According to r2SCAN+rVV10, trigonal HfSnS₂Se₂ (P3m1, trigonal) (-3% biaxial strain parallel to (0001)) has a total energy per atom referenced to zero strain of 23.52 meV per atom and a mean in-plane stress σ_∥ (positive = tensile) of -5.384 GPa.
At the CHGNet 0.3.0 (machine-learned potential) level, monoclinic Cu₃In₂AlO₆ (C2/m, monoclinic) (uniaxially strained by -1% along [100]) shows a total energy per atom referenced to zero strain of 0.666 meV per atom and a tension-positive uniaxial stress of -1.615 GPa.
At the SevenNet-0 (machine-learned potential) level, AlV3O6 (R3) (+2.4% uniaxial strain along [0001], other dimensions held) shows a total energy per atom referenced to zero strain of 4.474 meV per atom and a tension-positive uniaxial stress of 5.841 GPa.
At the PET-OMat-S (machine-learned potential) level, orthorhombic FePtNi₂ (Pmma, orthorhombic) (+2.4% uniaxial deformation along [100], cell otherwise fixed) shows a total energy per atom referenced to zero strain of 7.128 meV per atom and a tension-positive uniaxial stress of 7.371 GPa.
At the SevenNet-l3i5+D3(BJ) (machine-learned potential) level, orthorhombic ordered HfSn₀.₅Ge₀.₅O₄ (Immm, orthorhombic) (+2.4% uniaxial deformation along [100], cell otherwise fixed) shows a total energy per atom referenced to zero strain of 8.746 meV per atom and a tension-positive uniaxial stress of 9.697 GPa.
According to SevenNet-0 (machine-learned potential), orthorhombic MnCoNi₂ (Pmmm, orthorhombic) (-1.6% biaxial strain parallel to (001)) (remark: not the ground state) has a total energy per atom referenced to zero strain of 4.271 meV per atom and a mean in-plane stress σ_∥ (positive = tensile) of -3.904 GPa.
At the DFT (PBE) level, Ga5AlAs6 (R3) (+1.2% biaxial strain in the (0001) plane) shows a total energy per atom referenced to zero strain of 3.113 meV per atom and a mean in-plane stress σ_∥ (positive = tensile) of 1.723 GPa.
At the DFT (PBEsol) level, orthorhombic Sr₄AuInN₂ (Amm2, orthorhombic) (uniaxially strained by +1.2% along [100]) shows a total energy per atom referenced to zero strain of 0.840 meV per atom and a tension-positive uniaxial stress of 1.004 GPa.
At the MACE-MPA-0 (machine-learned potential) level, ε-Fe₃N (-1% biaxial strain parallel to (11-20)) shows a total energy per atom referenced to zero strain of 1.873 meV per atom and a mean in-plane stress σ_∥ (positive = tensile) of -2.957 GPa.
According to PET-OMAD-S+D3(BJ) (machine-learned potential), cubic Cs₂TlBiBr₆ (Fm-3m, cubic) (-1.6% biaxial strain parallel to (001)) has a total energy per atom referenced to zero strain of 3.536 meV per atom and a mean in-plane stress σ_∥ (positive = tensile) of -0.960 GPa.
According to DFT (PBEsol), orthorhombic CsCuO₂ (Cmcm, orthorhombic) (-0.75% biaxial strain parallel to (001)) has a total energy per atom referenced to zero strain of 0.658 meV per atom and a mean in-plane stress σ_∥ (positive = tensile) of -0.510 GPa.
At the DFT (PBE) level, KRbAu2 (Fm-3m) (-0.8% biaxial strain in the (001) plane) shows a total energy per atom referenced to zero strain of 0.422 meV per atom and a mean in-plane stress σ_∥ (positive = tensile) of -0.202 GPa.
At the PET-MAD-S 1.6 (machine-learned potential) level, a free-standing 2D crystal of FePTe₃ (uniaxial strain of +4% in the sheet plane, transverse to the shortest primitive vector, no Poisson relaxation) shows a total energy per atom referenced to zero strain of 12.64 meV per atom and a uniaxial membrane stress (negative in compression) of 2.575 N/m.
At the PBE+D3(BJ) level, monoclinic In₆TeSSe₄ (Cm, monoclinic) ((001) biaxial strain, ε_∥ = -3.6%, ε_⊥ = 0) shows a total energy per atom referenced to zero strain of 29.62 meV per atom and a mean in-plane stress σ_∥ (positive = tensile) of -5.282 GPa.
According to PET-OMat-S (machine-learned potential), trigonal ordered Cd₀.₅Zn₀.₅S (P3m1, trigonal) (+1% biaxial strain parallel to (0001)) has a total energy per atom referenced to zero strain of 1.536 meV per atom and a mean in-plane stress σ_∥ (positive = tensile) of 1.040 GPa.
At the Stillinger-Weber (force field) level, a sheet of WS2 (+1.2% biaxial strain in its plane) shows a total energy per atom referenced to zero strain of 3.710 meV per atom and an average in-plane stress (tensile positive) of 1.742 N/m.
According to DFT (PBE), monoclinic Pb₆S₃SeTe₂ (P2/m, monoclinic) ((001) biaxial strain, ε_∥ = +3%, ε_⊥ = 0) has a total energy per atom referenced to zero strain of 16.45 meV per atom and a mean in-plane stress σ_∥ (positive = tensile) of 2.678 GPa.
At the MACE-MPA-0+D3(BJ) (machine-learned potential) level, Ga3Al3NP5 (Cm) (+1% uniaxial strain along [010]) shows a total energy per atom referenced to zero strain of 0.642 meV per atom and a tension-positive uniaxial stress of 1.099 GPa.
At the PET-OMat-S (machine-learned potential) level, ZrTiSi2 (Pmn21) (-1.2% biaxial strain in the (001) plane) shows a total energy per atom referenced to zero strain of 4.400 meV per atom and a mean in-plane stress σ_∥ (positive = tensile) of -3.679 GPa.
According to PET-OMat-S (machine-learned potential), monoclinic Cr₂AlAs (P2₁, monoclinic) (+1.5% biaxial strain parallel to (100)) has a total energy per atom referenced to zero strain of 4.050 meV per atom and a mean in-plane stress σ_∥ (positive = tensile) of 3.158 GPa.
According to DFT (r2SCAN), In3Al3N5P (P3m1) (+2.4% biaxial strain in the (0001) plane) (remark: doubtful) has a total energy per atom referenced to zero strain of 10.97 meV per atom.
At the PET-OMAD-S (machine-learned potential) level, rhombohedral ordered PdSe₀.₇₅S₁.₂₅ (R3, rhombohedral) (-0.8% biaxial strain parallel to (0001)) shows a total energy per atom referenced to zero strain of 0.814 meV per atom and a mean in-plane stress σ_∥ (positive = tensile) of -0.943 GPa.
According to DFT (r2SCAN), Co2GeSi (P21) (+0.75% uniaxial strain along [100]) has a total energy per atom referenced to zero strain of 0.476 meV per atom and a tension-positive uniaxial stress of 1.821 GPa.
According to PET-MAD-S 1.6 (machine-learned potential), trigonal ordered In₀.₅Ga₀.₅N (P3m1, trigonal) (+1.5% biaxial strain parallel to (10-10)) has a total energy per atom referenced to zero strain of 5.713 meV per atom and a mean in-plane stress σ_∥ (positive = tensile) of 4.398 GPa.